DFT results

1. ordered Mg0.5Zn0.5O in P3m1, no. 156, bands: hse06, direction: fastest, kelvin: 300, field: 300, length: 50, deformation: 0.5: ensemble Monte Carlo (on r2SCAN's valleys corrected by HSE06, with an input set by hand) (remark: with an input chosen by hand) electron v_d (300 kV/cm) 1.94 10⁷ cm/s, ensemble-averaged electron energy at a field strength of 300 kV/cm 0.151 eV, electron ⟨v⟩ over the first 50 nm travelled at F = 300 kV/cm 1.84 10⁷ cm/s, MC-simulated electron mobility μ_n along the applied field 320 cm2/V·s